Relaxed structures from a DFT study of V on Zr's site at the coherent twin boundary through the cations on (111) in ZrN (Fm-3m)

They can include metastable forms and reference structures, such as a clean host or a free molecule. Learned potentials proposed many of the starting structures, and made any amorphous part.

A guest at one site (N126VZr125, net moment 2.1 μB), relaxed in r2SCAN:
252
Lattice="9.7285 0 0 -4.8643 8.4252 0 0 0 37.2119" pbc="T T T"
Zr 1.609 0.929 1.299
Zr 4.864 0.938 1.286
Zr 8.12 0.929 1.299
Zr 3.244 3.744 1.286
Zr 6.484 3.744 1.286
Zr 0 3.767 1.267
Zr -1.602 6.542 1.267
Zr 1.602 6.542 1.267
Zr 4.864 6.567 1.299
N 0 1.838 2.615
N 3.24 1.87 2.592
N 6.489 1.87 2.592
N -1.625 4.678 2.596
N 1.625 4.678 2.596
N 4.864 4.684 2.592
N -3.272 7.506 2.615
N 0 7.494 2.596
N 3.272 7.506 2.615
V 0 0 3.93
Zr -1.61 2.791 3.9
Zr 1.61 2.791 3.9
Zr 4.864 2.808 3.912
Zr -3.252 5.635 3.9
Zr 0 5.617 3.902
Zr 3.252 5.635 3.9
Zr -1.642 8.424 3.9
Zr 1.642 8.424 3.9
N 1.602 0.925 5.233
N 8.127 0.925 5.233
N 0 3.741 5.249
N -1.625 6.555 5.249
N 1.625 6.555 5.249
N 4.864 6.575 5.233
N 4.864 0.935 5.25
N 3.242 3.745 5.25
N 6.487 3.745 5.25
Zr 0 1.86 6.541
Zr -3.254 7.495 6.541
Zr 3.254 7.495 6.541
Zr 3.253 1.878 6.573
Zr 6.476 1.878 6.573
Zr -1.622 4.68 6.556
Zr 1.622 4.68 6.556
Zr 4.864 4.669 6.573
Zr 0 7.49 6.556
N 0 0 7.831
N 3.237 -0.001 7.827
N 6.492 -0.001 7.827
N -1.618 2.804 7.827
N 1.618 2.804 7.827
N 4.864 2.808 7.841
N -3.245 5.622 7.827
N 0 5.617 7.832
N 3.245 5.622 7.827
Zr 1.62 0.935 9.232
Zr 4.864 0.934 9.234
Zr 8.109 0.935 9.232
Zr 0 3.744 9.233
Zr 3.241 3.745 9.234
Zr 6.487 3.745 9.234
Zr -1.622 6.553 9.233
Zr 1.622 6.553 9.233
Zr 4.864 6.555 9.232
N 0 0 10.637
N 3.242 0.001 10.636
N 6.486 0.001 10.636
N 1.622 2.807 10.636
N 4.864 2.808 10.639
N 8.106 2.807 10.636
N 0 5.617 10.637
N 3.244 5.617 10.636
N 6.484 5.617 10.636
Zr 0 1.873 11.92
Zr 3.243 1.872 11.923
Zr 6.486 1.872 11.923
Zr -1.621 4.681 11.921
Zr 1.621 4.681 11.921
Zr 4.864 4.68 11.923
Zr -3.242 7.489 11.92
Zr 0 7.489 11.921
Zr 3.242 7.489 11.92
N 1.621 0.936 13.228
N 4.864 0.936 13.228
N 8.108 0.936 13.228
N 0 3.744 13.228
N 3.242 3.745 13.228
N 6.486 3.745 13.228
N -1.622 6.553 13.228
N 1.622 6.553 13.228
N 4.864 6.553 13.228
Zr 0 0 14.58
Zr 3.243 0 14.581
Zr 6.485 0 14.581
Zr -1.621 2.809 14.581
Zr 1.621 2.809 14.581
Zr 4.864 2.808 14.581
Zr -3.243 5.617 14.581
Zr 0 5.617 14.581
Zr 3.243 5.617 14.581
N 0 1.873 15.903
N 3.243 1.872 15.903
N 6.486 1.872 15.903
N -1.621 4.681 15.904
N 1.621 4.681 15.904
N 4.864 4.681 15.903
N -3.243 7.489 15.903
N 0 7.489 15.904
N 3.243 7.489 15.903
Zr 1.621 0.936 17.217
Zr 4.864 0.936 17.217
Zr 8.107 0.936 17.217
Zr 0 3.744 17.217
Zr 3.243 3.745 17.217
Zr 6.486 3.745 17.217
Zr -1.622 6.553 17.217
Zr 1.622 6.553 17.217
Zr 4.864 6.553 17.217
N 0 0 18.547
N 3.243 0 18.547
N 6.486 0 18.547
N -1.622 2.808 18.547
N 1.622 2.808 18.547
N 4.864 2.808 18.547
N -3.243 5.617 18.547
N 0 5.617 18.546
N 3.243 5.617 18.547
Zr 0 1.872 19.876
Zr 3.243 1.872 19.877
Zr 6.486 1.872 19.877
Zr -1.621 4.681 19.876
Zr 1.621 4.681 19.876
Zr 4.864 4.681 19.877
Zr -3.243 7.489 19.876
Zr 0 7.488 19.876
Zr 3.243 7.489 19.876
N 1.621 0.936 21.19
N 4.864 0.936 21.189
N 8.107 0.936 21.19
N 0 3.744 21.19
N 3.243 3.744 21.189
N 6.486 3.744 21.189
N -1.622 6.553 21.19
N 1.622 6.553 21.19
N 4.864 6.553 21.19
Zr 0 0 22.512
Zr 3.243 0 22.512
Zr 6.486 0 22.512
Zr -1.622 2.808 22.512
Zr 1.622 2.808 22.512
Zr 4.864 2.808 22.513
Zr -3.243 5.616 22.512
Zr 0 5.617 22.512
Zr 3.243 5.616 22.512
N 0 1.872 23.865
N 3.242 1.872 23.865
N 6.486 1.872 23.865
N -1.621 4.681 23.865
N 1.621 4.681 23.865
N 4.864 4.681 23.865
N -3.243 7.489 23.865
N 0 7.489 23.865
N 3.243 7.489 23.865
Zr 1.621 0.936 25.174
Zr 4.864 0.936 25.173
Zr 8.107 0.936 25.174
Zr 0 3.745 25.173
Zr 3.243 3.744 25.173
Zr 6.485 3.744 25.173
Zr -1.621 6.553 25.173
Zr 1.621 6.553 25.173
Zr 4.864 6.553 25.174
N 0 0 26.454
N 3.243 0 26.455
N 6.486 0 26.455
N -1.621 2.809 26.455
N 1.621 2.809 26.455
N 4.864 2.808 26.456
N -3.243 5.617 26.455
N 0 5.617 26.456
N 3.243 5.617 26.455
Zr 0 1.872 27.858
Zr 3.243 1.872 27.858
Zr 6.486 1.872 27.858
Zr -1.622 4.68 27.859
Zr 1.622 4.68 27.859
Zr 4.864 4.681 27.858
Zr -3.243 7.489 27.858
Zr 0 7.489 27.859
Zr 3.243 7.489 27.858
N 0 0 29.261
N 3.242 0 29.261
N 6.486 0 29.261
N -1.622 2.808 29.261
N 1.622 2.808 29.261
N 4.864 2.808 29.264
N -3.244 5.617 29.261
N 0 5.617 29.263
N 3.244 5.617 29.261
Zr 1.622 0.937 30.54
Zr 4.864 0.934 30.54
Zr 8.106 0.937 30.54
Zr 0 3.745 30.54
Zr 3.241 3.746 30.54
Zr 6.488 3.746 30.54
Zr -1.621 6.553 30.54
Zr 1.621 6.553 30.54
Zr 4.864 6.552 30.54
N 0 1.873 31.85
N 3.244 1.873 31.85
N 6.485 1.873 31.85
N -1.625 4.679 31.85
N 1.625 4.679 31.85
N 4.864 4.68 31.85
N -3.242 7.488 31.85
N 0 7.493 31.85
N 3.242 7.488 31.85
Zr 0 0 33.207
Zr 3.242 -0.001 33.205
Zr 6.486 -0.001 33.205
Zr -1.62 2.808 33.205
Zr 1.62 2.808 33.205
Zr 4.864 2.808 33.205
Zr -3.243 5.618 33.205
Zr 0 5.617 33.196
Zr 3.243 5.618 33.205
N 1.623 0.937 34.525
N 4.864 0.935 34.523
N 8.106 0.937 34.525
N 0 3.743 34.526
N 3.242 3.745 34.523
N 6.487 3.745 34.523
N -1.623 6.554 34.526
N 1.623 6.554 34.526
N 4.864 6.551 34.525
Zr 0 1.869 35.839
Zr 3.242 1.872 35.839
Zr 6.487 1.872 35.839
Zr -1.621 4.681 35.838
Zr 1.621 4.681 35.838
Zr 4.864 4.682 35.839
Zr -3.246 7.491 35.839
Zr 0 7.489 35.838
Zr 3.246 7.491 35.839
N 0 0 37.17
N 3.237 0 37.172
N 6.492 0 37.172
N -1.618 2.803 37.172
N 1.618 2.803 37.172
N 4.864 2.808 37.163
N -3.246 5.622 37.172
N 0 5.617 37.151
N 3.246 5.622 37.172

A guest at one site (N126VZr125, net moment 2.2 μB), relaxed in r2SCAN:
252
Lattice="9.7285 0 0 -4.8643 8.4252 0 0 0 37.2119" pbc="T T T"
Zr 1.625 0.938 1.285
Zr 4.861 0.938 1.285
Zr 8.107 0.934 1.287
Zr -0.005 3.748 1.279
Zr 3.243 3.741 1.285
Zr 6.491 3.748 1.279
Zr -1.621 6.547 1.279
Zr 1.623 6.554 1.287
Zr 4.863 6.554 1.287
N 0.01 1.876 2.603
N 3.243 1.872 2.601
N 6.476 1.876 2.603
N -1.621 4.681 2.603
N 1.623 4.67 2.603
N 4.862 4.67 2.603
N -3.235 7.496 2.603
N -0.008 7.496 2.603
N 3.243 7.489 2.582
Zr 3.243 0.015 3.931
Zr 1.634 2.801 3.931
Zr 4.851 2.801 3.931
Zr 8.107 2.805 3.915
Zr 0.003 5.618 3.915
Zr 3.243 5.641 3.898
Zr 6.483 5.618 3.915
Zr 1.643 8.413 3.898
Zr 4.843 8.413 3.898
N 1.628 0.94 5.259
N 4.858 0.94 5.259
N 8.107 0.944 5.267
N 0.003 3.743 5.264
N 3.243 3.737 5.259
N 6.483 3.743 5.264
N 1.614 6.549 5.267
N 4.871 6.549 5.267
N -1.621 6.556 5.264
V 3.243 1.872 6.504
Zr 0.034 1.874 6.577
Zr 6.452 1.874 6.577
Zr -1.621 4.681 6.579
Zr 1.637 4.651 6.577
Zr 4.849 4.651 6.577
Zr -3.225 7.517 6.577
Zr -0.018 7.517 6.577
Zr 3.243 7.489 6.559
N 0.004 0.002 7.842
N 3.243 0.036 7.823
N 6.482 0.002 7.842
N 1.653 2.79 7.823
N 4.833 2.79 7.823
N 8.107 2.8 7.836
N 0.007 5.621 7.836
N 3.243 5.612 7.842
N 6.479 5.621 7.836
Zr 1.635 0.944 9.225
Zr 4.851 0.944 9.225
Zr 8.107 0.934 9.237
Zr -0.007 3.748 9.249
Zr 3.243 3.729 9.225
Zr 6.493 3.748 9.249
Zr -1.621 6.545 9.249
Zr 1.623 6.554 9.237
Zr 4.863 6.554 9.237
N 0.001 0.001 10.645
N 6.485 0.001 10.645
N -1.621 2.811 10.641
N 1.617 2.811 10.636
N 4.868 2.811 10.636
N -3.241 5.616 10.641
N -0.002 5.616 10.641
N 3.243 5.616 10.645
N -1.621 8.42 10.636
Zr 0.001 1.871 11.911
Zr 3.243 1.872 11.913
Zr 6.484 1.871 11.911
Zr -1.621 4.681 11.933
Zr 1.623 4.68 11.911
Zr 4.862 4.68 11.911
Zr -3.243 7.491 11.911
Zr 0 7.491 11.911
Zr 3.243 7.489 11.924
N 1.621 0.936 13.227
N 4.865 0.936 13.227
N 8.107 0.937 13.227
N 0.002 3.743 13.227
N 3.243 3.745 13.227
N 6.483 3.743 13.227
N -1.621 6.556 13.227
N 1.62 6.552 13.227
N 4.865 6.552 13.227
Zr 0.001 0.001 14.582
Zr 6.484 0.001 14.582
Zr 1.619 2.81 14.58
Zr 4.867 2.81 14.58
Zr 8.107 2.805 14.583
Zr 0.003 5.619 14.583
Zr 3.243 5.615 14.582
Zr 6.483 5.619 14.583
Zr -1.621 8.422 14.58
N 0.001 1.872 15.902
N 3.243 1.872 15.898
N 6.485 1.872 15.902
N -1.621 4.681 15.9
N 1.622 4.68 15.902
N 4.864 4.68 15.902
N -3.242 7.49 15.902
N -0.001 7.49 15.902
N 3.243 7.489 15.9
Zr 1.622 0.936 17.214
Zr 4.864 0.936 17.214
Zr 8.107 0.937 17.214
Zr 0.001 3.744 17.216
Zr 3.243 3.744 17.214
Zr 6.485 3.744 17.216
Zr -1.621 6.553 17.216
Zr 1.621 6.552 17.214
Zr 4.865 6.552 17.214
N -0.001 0 18.544
N 3.243 0.001 18.545
N 6.486 0 18.544
N -1.621 2.809 18.545
N 1.622 2.808 18.545
N 4.864 2.808 18.545
N -3.243 5.617 18.545
N 0 5.617 18.545
N 3.243 5.617 18.544
Zr 0 1.872 19.875
Zr 3.243 1.872 19.874
Zr 6.486 1.872 19.875
Zr -1.621 4.681 19.874
Zr 1.621 4.681 19.875
Zr 4.864 4.681 19.875
Zr -3.243 7.489 19.875
Zr 0 7.489 19.875
Zr 3.243 7.489 19.876
N 1.622 0.936 21.188
N 4.864 0.936 21.188
N 8.107 0.936 21.188
N 0 3.745 21.188
N 3.243 3.744 21.188
N 6.486 3.745 21.188
N -1.621 6.553 21.188
N 1.621 6.553 21.188
N 4.864 6.553 21.188
Zr 0 0 22.509
Zr 3.243 0.001 22.509
Zr 6.486 0 22.509
Zr -1.621 2.809 22.51
Zr 1.622 2.808 22.509
Zr 4.864 2.808 22.509
Zr -3.243 5.617 22.51
Zr 0 5.617 22.51
Zr 3.243 5.617 22.509
N 0 1.872 23.862
N 3.243 1.872 23.863
N 6.485 1.872 23.862
N -1.621 4.681 23.862
N 1.622 4.681 23.862
N 4.864 4.681 23.862
N -3.243 7.489 23.862
N 0 7.489 23.862
N 3.243 7.489 23.862
Zr 1.621 0.936 25.172
Zr 4.864 0.936 25.172
Zr 8.107 0.936 25.171
Zr -0.001 3.745 25.171
Zr 3.243 3.744 25.172
Zr 6.486 3.745 25.171
Zr -1.621 6.552 25.171
Zr 1.621 6.553 25.171
Zr 4.864 6.553 25.171
N 0 0 26.452
N 3.243 0 26.453
N 6.486 0 26.452
N -1.621 2.809 26.453
N 1.622 2.808 26.453
N 4.864 2.808 26.453
N -3.243 5.617 26.453
N 0 5.617 26.453
N 3.243 5.617 26.452
Zr 0 1.872 27.855
Zr 3.243 1.872 27.856
Zr 6.486 1.872 27.855
Zr -1.621 4.681 27.856
Zr 1.621 4.681 27.855
Zr 4.864 4.681 27.855
Zr -3.243 7.489 27.855
Zr 0 7.489 27.855
Zr 3.243 7.489 27.856
N 0 0 29.257
N 3.243 0 29.259
N 6.486 0 29.257
N -1.621 2.808 29.258
N 1.622 2.808 29.259
N 4.864 2.808 29.259
N -3.243 5.617 29.258
N 0 5.617 29.258
N 3.243 5.617 29.257
Zr 1.619 0.935 30.537
Zr 4.867 0.935 30.537
Zr 8.107 0.936 30.538
Zr 0.001 3.744 30.536
Zr 3.243 3.747 30.537
Zr 6.485 3.744 30.536
Zr -1.621 6.554 30.536
Zr 1.621 6.553 30.538
Zr 4.864 6.553 30.538
N 0.002 1.874 31.847
N 3.243 1.872 31.846
N 6.484 1.874 31.847
N 1.621 4.678 31.847
N 4.865 4.678 31.847
N -3.24 7.49 31.847
N -0.003 7.49 31.847
N 3.243 7.489 31.848
N -1.621 4.681 31.851
Zr 0 0 33.2
Zr 3.243 -0.001 33.203
Zr 6.486 0 33.2
Zr 1.621 2.809 33.203
Zr 4.865 2.809 33.203
Zr 8.107 2.802 33.203
Zr 0.005 5.62 33.203
Zr 3.243 5.617 33.2
Zr 6.481 5.62 33.203
N 1.619 0.935 34.521
N 4.866 0.935 34.521
N 8.107 0.938 34.524
N -0.002 3.746 34.52
N 3.243 3.747 34.521
N 6.488 3.746 34.52
N -1.621 6.55 34.52
N 1.619 6.552 34.524
N 4.866 6.552 34.524
Zr 0.002 1.875 35.836
Zr 3.243 1.872 35.836
Zr 6.484 1.875 35.836
Zr -1.621 4.681 35.836
Zr 1.62 4.678 35.836
Zr 4.865 4.678 35.836
Zr -3.24 7.49 35.836
Zr -0.003 7.49 35.836
Zr 3.243 7.489 35.821
N 3.243 0 37.168
N 1.621 2.809 37.168
N 4.865 2.809 37.168
N 8.107 2.803 37.162
N 0.005 5.619 37.162
N 3.243 5.619 37.163
N 6.481 5.619 37.162
N 1.623 8.424 37.163
N 4.863 8.424 37.163

A guest at one site (N126VZr125, net moment 1 μB), relaxed in r2SCAN:
252
Lattice="9.7285 0 0 -4.8643 8.4252 0 0 0 37.2119" pbc="T T T"
Zr 1.621 0.936 1.277
Zr 4.864 0.937 1.282
Zr 8.108 0.937 1.282
Zr -0.001 3.743 1.282
Zr 3.244 3.743 1.282
Zr 6.486 3.745 1.28
Zr -1.623 6.553 1.282
Zr 1.621 6.553 1.274
Zr 4.866 6.553 1.282
N 0.001 1.872 2.596
N 3.242 1.872 2.596
N 6.486 1.869 2.593
N -1.619 4.682 2.593
N 1.621 4.68 2.593
N 4.862 4.682 2.593
N -3.243 7.49 2.596
N 0 7.489 2.593
N 3.243 7.489 2.593
Zr 0.002 0.001 3.92
Zr 3.241 0.001 3.92
Zr 1.621 2.806 3.92
Zr 4.869 2.811 3.918
Zr 8.103 2.811 3.918
Zr 0.003 5.619 3.92
Zr 3.239 5.619 3.92
Zr 6.486 5.612 3.918
Zr 1.621 8.421 3.92
N 1.621 0.936 5.271
N 4.858 0.938 5.269
N 8.113 0.938 5.269
N 0.001 3.738 5.269
N 3.242 3.738 5.269
N 6.486 3.745 5.27
N -1.626 6.557 5.269
N 1.621 6.553 5.267
N 4.869 6.557 5.269
Zr 0.012 1.865 6.589
Zr 3.231 1.865 6.589
Zr 6.486 1.872 6.569
Zr -1.621 4.681 6.569
Zr 1.621 4.692 6.564
Zr 4.864 4.681 6.569
Zr -3.243 7.503 6.589
Zr 0.01 7.483 6.564
Zr 3.233 7.483 6.564
N 0.025 0.015 7.871
N 3.218 0.015 7.871
N 6.486 0.005 7.855
N -1.611 2.802 7.857
N 1.621 2.779 7.871
N 4.853 2.802 7.857
N -3.243 5.629 7.857
N -0.005 5.614 7.855
N 3.247 5.614 7.855
V 1.621 0.936 9.248
Zr 4.843 0.928 9.248
Zr 8.128 0.928 9.248
Zr 0.018 3.731 9.248
Zr 3.225 3.731 9.248
Zr 6.486 3.745 9.249
Zr -1.625 6.575 9.248
Zr 1.621 6.553 9.249
Zr 4.868 6.575 9.248
N 0.025 0.015 10.626
N 3.218 0.015 10.626
N 6.486 0.005 10.642
N -1.611 2.802 10.639
N 1.621 2.779 10.626
N 4.853 2.802 10.639
N -3.243 5.629 10.639
N -0.005 5.614 10.642
N 3.247 5.614 10.642
Zr 0.012 1.865 11.907
Zr 3.231 1.865 11.907
Zr 6.486 1.872 11.927
Zr -1.621 4.681 11.927
Zr 1.621 4.692 11.932
Zr 4.864 4.681 11.927
Zr -3.243 7.503 11.907
Zr 0.01 7.483 11.932
Zr 3.233 7.483 11.932
N 1.621 0.936 13.226
N 4.858 0.938 13.227
N 8.113 0.938 13.227
N 0.001 3.738 13.227
N 3.242 3.738 13.227
N 6.486 3.745 13.226
N -1.626 6.557 13.227
N 1.621 6.553 13.23
N 4.869 6.557 13.227
Zr 0.002 0.001 14.577
Zr 3.241 0.001 14.577
Zr 1.621 2.806 14.577
Zr 4.869 2.811 14.579
Zr 8.103 2.811 14.579
Zr 0.003 5.619 14.577
Zr 3.24 5.619 14.577
Zr 6.486 5.612 14.579
Zr 1.621 8.421 14.577
N 0.001 1.872 15.9
N 3.242 1.872 15.9
N 6.486 1.869 15.903
N -1.619 4.682 15.903
N 1.621 4.68 15.904
N 4.862 4.682 15.903
N -3.243 7.49 15.9
N -0.001 7.489 15.904
N 3.243 7.489 15.904
Zr 1.621 0.936 17.219
Zr 4.864 0.937 17.214
Zr 8.108 0.937 17.214
Zr -0.001 3.743 17.214
Zr 3.244 3.743 17.214
Zr 6.486 3.745 17.216
Zr -1.623 6.553 17.214
Zr 1.621 6.553 17.222
Zr 4.866 6.553 17.214
N 3.244 -0.001 18.544
N 6.486 0.001 18.543
N 9.727 -0.001 18.544
N -1.622 2.809 18.545
N 1.621 2.81 18.544
N 4.865 2.809 18.545
N -3.243 5.616 18.545
N -0.001 5.616 18.543
N 3.244 5.616 18.543
Zr 0 1.872 19.873
Zr 3.243 1.872 19.873
Zr 6.486 1.871 19.874
Zr -1.62 4.681 19.874
Zr 1.621 4.681 19.874
Zr 4.863 4.681 19.874
Zr -3.243 7.489 19.873
Zr 0 7.489 19.874
Zr 3.243 7.489 19.874
N 1.621 0.936 21.188
N 4.863 0.937 21.188
N 8.108 0.937 21.188
N 0 3.744 21.188
N 3.243 3.744 21.188
N 6.486 3.745 21.186
N -1.622 6.553 21.188
N 1.621 6.553 21.188
N 4.865 6.553 21.188
Zr 3.244 0 22.509
Zr 6.486 0.001 22.509
Zr 9.728 0 22.509
Zr -1.622 2.809 22.509
Zr 1.621 2.809 22.509
Zr 4.865 2.809 22.509
Zr -3.243 5.616 22.509
Zr 0 5.617 22.509
Zr 3.243 5.617 22.509
N 0 1.872 23.861
N 3.243 1.872 23.861
N 6.486 1.872 23.862
N -1.621 4.681 23.862
N 1.621 4.681 23.862
N 4.864 4.681 23.862
N -3.243 7.489 23.861
N 0 7.489 23.862
N 3.243 7.489 23.862
Zr 1.621 0.936 25.17
Zr 4.864 0.936 25.171
Zr 8.107 0.936 25.171
Zr 0 3.744 25.171
Zr 3.243 3.744 25.171
Zr 6.486 3.745 25.169
Zr -1.622 6.553 25.171
Zr 1.621 6.553 25.17
Zr 4.865 6.553 25.171
N 0 0 26.451
N 3.243 0 26.451
N 6.486 0 26.451
N -1.622 2.809 26.451
N 1.621 2.809 26.451
N 4.865 2.809 26.451
N -3.243 5.616 26.451
N 0 5.617 26.451
N 3.243 5.617 26.451
Zr 0 1.872 27.854
Zr 3.243 1.872 27.854
Zr 6.486 1.872 27.854
Zr -1.621 4.681 27.854
Zr 1.621 4.681 27.854
Zr 4.864 4.681 27.854
Zr -3.243 7.489 27.854
Zr 0 7.489 27.854
Zr 3.242 7.489 27.854
N 0 0 29.256
N 3.243 0 29.256
N 6.486 0 29.257
N -1.622 2.809 29.256
N 1.621 2.809 29.256
N 4.865 2.809 29.256
N -3.243 5.616 29.256
N 0 5.617 29.257
N 3.243 5.617 29.257
Zr 1.621 0.936 30.538
Zr 4.864 0.936 30.537
Zr 8.107 0.936 30.537
Zr 0 3.744 30.537
Zr 3.243 3.744 30.537
Zr 6.486 3.745 30.539
Zr -1.622 6.553 30.537
Zr 1.621 6.553 30.538
Zr 4.865 6.553 30.537
N 0 1.872 31.847
N 3.243 1.872 31.847
N 6.486 1.872 31.846
N -1.621 4.681 31.846
N 1.621 4.681 31.846
N 4.864 4.681 31.846
N -3.243 7.489 31.847
N 0 7.489 31.846
N 3.243 7.489 31.846
Zr 3.244 0 33.198
Zr 6.486 0.001 33.199
Zr 9.728 0 33.198
Zr -1.622 2.809 33.198
Zr 1.621 2.809 33.198
Zr 4.865 2.809 33.198
Zr -3.243 5.616 33.198
Zr -0.001 5.616 33.199
Zr 3.243 5.616 33.199
N 1.621 0.936 34.52
N 4.863 0.936 34.52
N 8.108 0.936 34.52
N 0 3.744 34.52
N 3.243 3.744 34.52
N 6.486 3.745 34.522
N -1.622 6.554 34.52
N 1.621 6.553 34.52
N 4.865 6.554 34.52
Zr 0 1.872 35.835
Zr 3.243 1.872 35.835
Zr 6.486 1.871 35.835
Zr -1.62 4.681 35.835
Zr 1.621 4.681 35.834
Zr 4.863 4.681 35.835
Zr -3.243 7.489 35.835
Zr 0 7.489 35.834
Zr 3.243 7.489 35.834
N 3.244 -0.001 37.164
N 6.486 0.001 37.165
N 9.727 -0.001 37.164
N -1.622 2.809 37.163
N 1.621 2.81 37.164
N 4.865 2.809 37.163
N -3.243 5.616 37.163
N -0.001 5.616 37.165
N 3.244 5.616 37.165
